Simulation summary

Al₄Te₃ (R-3m, No. 166) was studied in DFT-LDA, where its N(E) within ~0.2 eV of EF equals 0.371 states/eV per atom.
SnZrS₄ (P2/m, No. 10) (at 1.5 gigapascals) was studied in HSE, where its calculated bandgap equals 0.32 eV.